First-principles data

With r²SCAN, we obtain for cubic BeK2Si4 in F-43m a net magnetic moment of 0.00 μB/atom.

Calculations on WO3 in I-43m with r²SCAN yield a net magnetic moment of 0.00 μB/atom.

Calculations on rhombohedral Mg2N2Ta in R-3m with r2SCAN+rVV10 yield a net magnetic moment of 0.00 μB/atom.

Calculations on tetragonal LuPt2Sb2Sc in P-4m2 with r²SCAN yield a net magnetic moment of 0.00 μB/atom.

Calculations on rhombohedral FLi3O in R-3c with r²SCAN yield a net magnetic moment of 0.00 μB/atom.

Calculations on rhombohedral KS2Sn in R-3m with r²SCAN yield a net magnetic moment of 0.00 μB/atom.

Calculations on rhombohedral LiNi12O13 in R-3m with r²SCAN yield a net magnetic moment of 0.00 μB/atom.

Calculations on rhombohedral Al9LaY2 in R-3m with r²SCAN yield a net magnetic moment of 0.00 μB/atom.